r2SCAN predicts that Sb diffusion by exchange with a vacancy in iridium monosilicide (#62) (replacing silicon, paired with a silicon vacancy, b the shortest and c the longest axis) has a Bader charge of Sb in the lowest-energy configuration of 0.73 e, a m_Sb, lowest-energy state of 0 μB, a relaxation volume in the lowest-energy state of 3.9 Å3, a shortest Sb–Ir interatomic distance in the most stable configuration of 2.55 Å and a shortest Sb–Si interatomic distance in the most stable configuration of 2.75 Å.